Calculated properties

Calculations on [Sn(C2H6O7P2)(OH)(H2O)]− in water (seesaw, singlet, ligand bound by 2 phosphoryl O, protonated at alcohol O and phosphoryl O ×2; ligand, in any protonation state: 1-hydroxyethane-1,1-diphosphonate) with ωB97M-V/SMD//B3LYP-D4 with 12 explicit outer waters yield a net IAO charge on the outer-sphere waters of -0.29 e. With r²SCAN, we obtain for the phosphorus-nitrogen pair (P_Si–N_i) in 4H-SiC (P63mc) (global-minimum configuration found for each charge state) (remark: the pair may not be bound; one charge would lose its carrier to a band; not checked against measurements) a (1+/2+) level relative to the valence band maximum of -0.23 eV, a pressure coefficient of the (+2/+1) transition level relative to the valence band maximum of 3 meV/GPa and a shift per unit pressure of the (+2/+1) trap depth measured from the conduction band edge, E_C − E_T of 0 meV/GPa. With optB88-vdW//rev-vdW-DF2, we obtain for the reaction Al(N(CH3)2)3* → Al(N(CH3)2)2* + N(CH3)2* on Al-terminated RuAl(100) precovered with 1.9 (EtCp) per nm² (simulation cell of 1.61 nm² in the surface plane) (remark: the same calculation in rev-vdW-DF2 missed its lab check on clean surfaces' barriers; the layer rearranges into a higher form than its reference, and a lower one may exist; the layer has a lower arrangement that the search missed; the search may have missed a lower arrangement of the layer) an E_TS − E_IS, with the adsorbed reactant as initial state of 0.82 eV. Calculations on a beryllium dopant on a silicon site in Ti3SiC2 (P63/mmc) with r²SCAN (remark: not checked against measurements) yield a Be impurity formation energy, referenced to bulk Be and bulk Si of 1.15 eV. Calculations on N on O's site next to a vacancy of Al in rhombohedral LaAlO3 (R-3c) (in its lowest form at each charge) with r²SCAN (remark: rough, as the host's stress is far from linear; the pair may not be bound; not checked against measurements) yield a V_rel (q = -3, E_F = VBM) of 11.0 Å³ and a relaxation volume of the defect with charge -3, electron chemical potential at the CBM of 13.8 Å³. Calculations on N on O's site next to Si on Hf's site in HfSiO4 (I41/amd) (charge -2, spin 1/2, about C1 symmetry, nucleus: O with 1 Si at 1.60 Å and 1 Hf at 2.11 Å, 2.5 Å from the atom with the most spin) with PBEsol on HSE06 geometries yield an isotropic part of the ¹⁷O hyperfine tensor of -68.9 MHz, an anisotropic ¹⁷O hyperfine coupling constant b (A∥ = a + 2b) of -5.54 MHz, an eQV_zz/h at the ¹⁷O nucleus of -2.22 MHz and a ∫(ρ↑ − ρ↓) dV over the atom's Voronoi cell of 0.054 electrons. Calculations on tetragonal (P42/nmc) ZrO2 with V on 3.12% of the cation sites and N on 1.56% of the anion sites (stress-free, one quasi-random Zr31VO63N cell) with r2SCAN+rVV10 (remark: this method missed its lab check) yield an energy relative to the polar orthorhombic Pca2_1 phase of 14.6 meV per formula unit. With r²SCAN, we obtain for a Zn atom (bonded to 4 O; 3.33 Å from the defect) at interstitial H (charge -1; as a hydroxyl; nearest metals Zn at 2.3 Å, Zn at 2.4 Å, Ga at 2.6 Å, Zn at 2.9 Å and Ga at 2.9 Å) in amorphous Ga-Zn mixed oxide with a molar Ga-to-Zn ratio of 1:1 (remark: such values missed their lab check; a learned potential made the glass; metals trap two of the electrons; includes a lasting rearrangement of the glass) a ⁶⁷Zn quadrupole coupling C_Q (eQV_zz/h) of 36.7 MHz and an electric field gradient asymmetry parameter of 0.76.